Computed values

At the r²SCAN level, Cs3TlI4 (space group R-3m, rhombohedral) shows a bulk elastic modulus of 11 GPa.
At the r²SCAN level, Ti15FeC16 (space group Im-3m, cubic) shows a bulk elastic modulus of 258 GPa.
According to r²SCAN+U, Ni3MnFeGaO8 (space group R3m, rhombohedral) has a bulk elastic modulus of 200 GPa.
At the r²SCAN level, Mo3Al2C (space group P4_132, cubic) shows a bulk elastic modulus of 232 GPa. In the lab, Mo3Al2C (P4132) shows a bulk modulus of 221 GPa (β-Mn type, polycrystal, 298 K, Birch equation of state fit, high-pressure XRD).
According to r²SCAN+rVV10, ScZrPS6 (space group C2/c, monoclinic) has a bulk elastic modulus of 18 GPa.
At the r²SCAN level, W2Al4Si (space group C2/m, monoclinic) shows a bulk elastic modulus of 175 GPa.
At the GGA-PBEsol level, hexagonal ReB2 shows a bulk elastic modulus of 357 GPa. When it is measured, the bulk modulus is 334 GPa.
According to GGA-PBEsol, PrH3 (space group Pnnm) has a bulk elastic modulus of 85 GPa.
According to r²SCAN, Y2Zr2O7 (space group P-1) has a bulk elastic modulus of 173 GPa.
According to r²SCAN, V11MnGa6N6 (space group P31m) has a bulk elastic modulus of 155 GPa.
According to GGA-PBEsol, Ti4Mn4N (space group R-3m, rhombohedral) has a bulk elastic modulus of 209 GPa.
According to r²SCAN, Ge3N4 (space group P-3m1, trigonal) has a bulk elastic modulus of 96 GPa. Measurements on Ge3N4 (γ, Fd-3m) find a bulk modulus of 296 GPa.
At the r²SCAN+U level, Ni3Fe8TeO18 (space group Pc) shows a bulk elastic modulus of 199 GPa.
At the r²SCAN level, Ti8TaTlSi2C6 (space group P-3m1, trigonal) shows a bulk elastic modulus of 185 GPa.
According to r²SCAN, La5Fe2Nb2Si2N7 (space group I4/mmm) has a bulk elastic modulus of 125 GPa.
At the r²SCAN+U+rVV10 level, Ni2Mo3Cl14 (space group P-1, triclinic) shows a bulk elastic modulus of 14 GPa.
At the GGA-PBEsol level, WC-type TaAs shows a bulk elastic modulus of 188 GPa.
At the r²SCAN+D4 level, Li2CdGe (space group Fm-3m, cubic) shows a bulk elastic modulus of 47 GPa.
According to r²SCAN, ZnScGaZrN4 (space group P3m1, trigonal) has a bulk elastic modulus of 197 GPa.
At the r²SCAN level, Co6Ni4Pd3Cu11 (space group P4mm) shows a bulk elastic modulus of 188 GPa.
According to r²SCAN, MgZr(BO3)2 (space group P312, trigonal) has a bulk elastic modulus of 145 GPa.
According to r²SCAN+rVV10, Na3CaY3Te7 (space group R3m, rhombohedral) has a bulk elastic modulus of 34 GPa.
At the r²SCAN level, BiGaO3 (space group Pmc2_1, orthorhombic) shows a bulk elastic modulus of 104 GPa.
According to GGA-PBEsol, Nb2CN (space group P6_3/mmc, hexagonal) has a bulk elastic modulus of 323 GPa.